SnPb5SeTe3S2 [#6]
functional: r2SCAN-L
remark: doubtful: it includes the strain energy of another functional's geometry
mixing enthalpy with respect to Pm SnPb5SeTe5 and Pm SnPb5SeS5: 37.35 meV atom⁻¹